Formula  Space group  System  Theory  Remark  Energy per atom referenced to the C2/m-ordered phase with 44% unlike pairs [meV per atom]
monoclinic AlSc$_2$N$_3$  C2/m, monoclinic  C2/m ordered phase, 39% dissimilar pairs  PBE  doubtful: it includes the strain energy of another functional's geometry  2.020